| compound | functional | remark | ΔEr (each adsorbed species calculated separately) [eV] |
|---|---|---|---|
| the reaction CCHO* + O* → CCO* + OH* on Mo(321) | r²SCAN+rVV10//rev-vdW-DF2 | not checked against measurements | 0.74 |
| loss of one Cl atom from adsorbed SiHCl3 to the surface, forming SiHCl2* and Cl*, on Si-terminated NiSi2(111) | rev-vdW-DF2 | not checked against measurements | -0.91 |